## gaseous Mn(EtCp)2⁻, singlet, anion of: bis(ethylcyclopentadienyl)manganese
B2GP-PLYP-D3(BJ)//ωB97X-D3(BJ) results
electronic energy of the quintet relative to the singlet: 1.51 eV